monoclinic MgGeO3 (space group P21/m, #11) by r2SCAN+D3(BJ) => hole mass (harmonic mean over directions) 3.492 m_e
orthorhombic Y2ScAlN4 (space group Pmmm, #47) by DFT-r2SCAN => hole mass (harmonic mean over directions) 0.351 m_e